r2SCAN run on low-density a-InGaZnO4 (ρ = 5.24 g/cm³), O atom (bonded to 2 Ga and 1 Zn; 3.78 Å from the defect) at interstitial H (charge +1; as a hydroxyl; nearest metals In at 2.6 Å, In at 2.7 Å, Ga at 3.0 Å, Ga at 3.1 Å and Zn at 3.1 Å) (remark: not checked against measurements; a learned potential made the glass; without the cell's charged background, about 0.2 eV higher per unit of positive charge; with the core hole its sign may differ) finished: initial-state ΔBE(O 1s) vs. the O mean in the defect-free film = 0.03 eV, initial-state O 1s core-level binding energy shift relative to the same atom in the defect-free structure = 0.03 eV